Computed values

With rev-vdW-DF2, we obtain for Al(N(CH3)2)(C2H5) adsorbed on Al-terminated Al3Ta(110) a change in work function due to adsorption of one adsorbate per 1.4 nm² of -0.39 eV and a highest harmonic wavenumber of the adsorbate of 2974 cm-1.